aqueous cleavage of the Si-O bond of Si(OH)3-OAl(OH)3⁻ (a cluster model of a silicate of Al) by HF with H3O⁺, 1 M pre-complexed etchant, +3 explicit H2O, associative route by LC-ωPBE-D3(BJ)/SMD//B3LYP-D4 (remark: this method missed its lab check; includes the metal's uptake of water; the metal may hold too few waters; forms with a further bridge, which can be much lower, were left out) → ΔG(INT4) vs. separated reactants (adduct, 25 °C) -18.6 kJ mol⁻¹, ΔG of the product complex vs. separated reactants (25 °C) -31.0 kJ mol⁻¹
the aqueous cleavage of the Si-N bond of Si(NH2)2-NH in the ring Si(NH2)2NH(SiH2NH) (a cluster model of silicon nitride) by water (helped by H3PO4), 3 further explicit waters, etchant at 1 mol/L, associative path by r2SCAN-D4/SMD//B3LYP-D4 (remark: this method missed its lab check) → ΔG(INT4) vs. separated reactants (adduct, 25 °C) -86.1 kJ mol⁻¹, relative Gibbs energy of adduct IM6 at 25 °C (separated reactants = 0) -93.5 kJ mol⁻¹, free energy of the sixth transition state (Si-N bond breaking) relative to the isolated reactants at 25 °C -90.3 kJ mol⁻¹
Ge-N bond-breaking reaction in wet etching of an oxidized germanium nitride surface (modeled as the cluster GeF$_3$-NHGe(OH)$_3$) by aqueous HCl, 1 M pre-complexed etchant, +3 explicit H2O, associative route by PBE0-D3(BJ)/SMD//B3LYP-D4 (remark: this method missed its lab check) → ΔG(INT4) vs. separated reactants (adduct, 25 °C) -47.4 kJ mol⁻¹, ΔG of the product complex vs. separated reactants (25 °C) -59.4 kJ mol⁻¹
cleavage of the Si–N bond in the silicon nitride model cluster SiF$_3$-NHSiH$_3$ by aqueous HF$_2$⁻ in the presence of NH$_4$⁺, 1 M pre-complexed etchant, +3 explicit H2O, associative route by r2SCAN-D4/SMD//B3LYP-D4 (remark: this method missed its lab check) → ΔG(INT4) vs. separated reactants (adduct, 25 °C) -57.7 kJ mol⁻¹, Gibbs free energy of the fifth transition state (Si–N bond cleavage) relative to the separated reactants at 25 °C -26.8 kJ mol⁻¹
breaking of the Si-O bond in a cluster model of SiO$_2$, SiF$_3$-OSi(OH)$_3$, on reaction with F⁻ in the aqueous phase, 6 additional explicit water molecules, 1 M etchant, associative mechanism by PBE0-D3(BJ)/SMD//B3LYP-D4 (remark: this method missed its lab check) → ΔG(INT4) vs. separated reactants (adduct, 25 °C) -21.2 kJ mol⁻¹, Gibbs free energy of the fifth transition state (Si–O bond cleavage) relative to the separated reactants at 25 °C -13.2 kJ mol⁻¹, ΔG of the product complex vs. separated reactants (25 °C) -35.1 kJ mol⁻¹